First-principles data

[r²SCAN] cobalt bismuth sulfide CoBiS (Pmn21): lowest zone-center optical phonon frequency (negative if imaginary) = 86.48 cm^-1